First-principles data

At the optB86b-vdW on r2SCAN geometries level, Zr diffusion via vacancies in RuTi [Pm3̄m, no. 221] (on Ti's site, paired with a vacancy of Ti) (remark: the same calculation in r2SCAN missed its lab check; an upper bound) shows an activation energy of diffusion at a fixed vacancy concentration of 2.42 eV.